DFT results

rev-vdW-DF2 gives Ru in place of one Ti atom 2.8 Å below the Si/Ti-terminated C54-TiSi2(131) surface (axes a < b < c) (remark: this method missed its lab check on pure metals) an E<sub>sub</sub> (Ru replacing Ti, solid Ru and Ti as references) of 0.57 eV and a segregation energy E<sub>seg</sub> with respect to the same type of site at a depth of 4.6 Å (negative if this site is favoured) of 0.19 eV.
BEEF-vdW on rescaled rev-vdW-DF2 geometries predicts that Br filling a single Rh vacancy 3.3 Å beneath the MnP-type RhSi(011) surface with Si termination (lattice parameters b < a < c) (remark: the same calculation in rev-vdW-DF2 missed its lab check on pure metals; a whole plane shifted sideways, so it may depend on the slab's size; metastable, as a structure with a displaced host atom lies lower) has an E<sub>f</sub>(Br_Rh) vs. HBr(g) − 0.5 H<sub>2</sub>(g) and solid Rh of 5.01 eV.
rev-vdW-DF2 gives one Cu atom replacing one Si atom 4.2 Å under the Si-terminated (10-12) face of TaSi<sub>2</sub> (remark: this method missed its lab check on pure metals) an E<sub>sub</sub> (Cu replacing Si, solid Cu and Si as references) of 1.28 eV.
r²SCAN+rVV10 on rescaled rev-vdW-DF2 geometries predicts that substitutional Sb at a site 1.8 Å below the Cu(100) surface (remark: the same calculation in rev-vdW-DF2 missed its lab check on pure metals; metastable, as a structure with a displaced host atom lies lower) has an energy change on replacing one copper atom with antimony drawn from gaseous SbH<sub>3</sub> less 3/2 H<sub>2</sub>, the removed atom going to solid copper of -0.49 eV and a segregation energy E<sub>seg</sub> with respect to the same type of site at a depth of 5.4 Å (negative if this site is favoured) of 0.23 eV.